Q: What does rev-vdW-DF2//r²SCAN+rVV10 give for the reaction Hf(en)* + 4 F* → Hf vacancy + HfF4(en)(g) (en = ethylenediamine) at a top Hf atom (originally bonded to 6 F; already out on the surface, 6.3 Å from its lattice site) on fluorinated m-HfO2(-111) with 18.3 F/nm² (restructured surface, 1.31 nm² supercell) (remark: not checked against measurements; includes a rearrangement of the surface; the surface has many rebuilt forms, and lower ones may exist; the surface is metastable, as it has a lower form)?
A: The desorption energy of the etch product is 2.91 eV.

Task: estimate the rev-vdW-DF2//r²SCAN+rVV10 result for the reaction Al(tfac)2* + F* → Al vacancy + AlF(tfac)2(g) (tfac = trifluoroacetylacetonate) at a top Al atom (originally bonded to 5 F) on 5-coordinate surface site on α-AlF3(01-12) (simulation cell with a 1.92 nm² cross-section parallel to the surface) (remark: not checked against measurements; a state may be metastable).
Answer: desorption energy of the etch product 4.18 eV

Task: estimate the ωB97M-V//r²SCAN+rVV10 result for the reaction Hf(PEt3)2* + 4 F* → Hf vacancy + HfF4(PEt3)2(g) at a top Hf atom (originally bonded to 6 F; already out on the surface, 6.3 Å from its lattice site) on fluorinated m-HfO2(-111) with 18.3 F/nm² (restructured surface, 1.31 nm² supercell) (remark: not checked against measurements; crowded by its periodic images; the surface has many rebuilt forms, and lower ones may exist; the surface is metastable, as it has a lower form).
Answer: desorption energy of the etch product 4.37 eV